DFT results

transition-state theory on rev-vdW-DF2//r²SCAN+rVV10 run on clean W(110), reaction [C6H5N]H* + Mo(NMe2)4 → [C6H5N]Mo(NMe2)3* + HNMe2 (Mo(NMe2)4 = tetrakis(dimethylamido)molybdenum) at a full inhibitor layer of aniline (bound by aniline → C6H6N* + ½ H2; 2.0 per nm²), surface cell area 1.48 nm², p = 10 Pa (remark: not checked against measurements; with estimated vibrations) finished: common logarithm of the forward reaction rate coefficient (per second, from the adsorbed state) at 250 °C = -1.4
RPBE//rev-vdW-DF2 run on SiCl₂F₂(ads) → SiClF₂(ads) + Cl(ads) on Ni-terminated δ-Ni₂Si(100) (axes b < a < c) finished: transition-state energy relative to the gas-phase reactant = 0.47 eV
rev-vdW-DF2 run on RuH₂(PF₃) on the Ru/Si-terminated CsCl-type RuSi(110) surface finished: net charge of the adsorbed species by Bader analysis = -0.81 e, ΔΦ (after minus before adsorption) at one adsorbate per 0.97 nm² = 0.28 eV, wavenumber of the stiffest harmonic adsorbate mode = 1486 1/cm
HSE06-D3//r²SCAN+rVV10 run on hydroxylated monoclinic HfO₂(-111) with 2.3 terminal OH, 2.3 bridging OH and 2.3 H₂O per nm², with SF₆ adsorbed, molecular adsorption, coverage 0.76 nm⁻² (remark: not checked against measurements) finished: adsorption energy (negative if bound) = -0.33 eV
B2GP-PLYP-D3(BJ)//ωB97X-D3(BJ) run on gas-phase ion-pair formation e⁻ + (COF)2 → FCO⁺ + FCO⁻ (much stretched) + e⁻, parent molecule: oxalyl fluoride (remark: not checked against measurements) finished: thermochemical threshold at 0 K = 10.58 eV
harmonic transition-state theory on RPBE//rev-vdW-DF2 run on Si₂H₆* + Cl* → SiH₃SiH₂* + HCl* on Si-terminated NbSi₂(10-12) finished: log10 of the forward rate constant in site⁻¹ s⁻¹ at 200 °C and unit coverages = -0.5, log10 of the forward rate constant in site⁻¹ s⁻¹ at 300 °C and unit coverages = 2.0, log10 of the forward rate constant in site⁻¹ s⁻¹ at 400 °C and unit coverages = 3.7, log10 of the backward rate constant in site⁻¹ s⁻¹ at 300 °C and unit coverages = 6.1
PBEsol + a wind-force scattering model run on niobium metal (Nb) [Im-3m, #229], migration of a substitutional In impurity atom into a neighboring V_Nb, d = 2.86 Å, Δ(x, y, z) = (0.5, 0.5, 0.5) in fractional coordinates (remark: the same calculation in r2SCAN missed its lab check; its sign is often wrong in transition metals) finished: K (= Z*_w·ρ, j ∥ jump direction, negative along the electron flow) = 69 μΩ cm
r²SCAN+rVV10 run on α-PbO2-type TiO2, stress-free, space group Pbcn (remark: not checked against measurements; the α-PbO2-type cell's phonons weren't tested) finished: shortest cell length = 4.533 Å, intermediate unit-cell length = 4.885 Å, longest lattice parameter = 5.498 Å, V_cell/Z = 30.44 Å3, maximum displacement from an ideal lattice site = 0.03 Å